Formula & System & Theory & Remark & Binding energy (positive if bound) relative to interstitial H 5.8 Å into the amorphous InGaZn$_4$O$_7$, Fermi level at mid-gap of amorphous InGaZn$_4$O$_7$ [eV] \\
\hline
V_O + H near the interface of a-HfO$_2$ on a-InGaZn$_4$O$_7$ & 2.7 Å into the a-InGaZn$_4$O$_7$ from interface 1 & DFT-HSE06 & one site in one model; includes a wider rearrangement of the stack; a lower structure may be missing; the passivant doesn't stay bonded at the defect; binding against interstitial H probably comes from the glass's unlike sites, not an attraction; not checked against measurements & 0.31 \\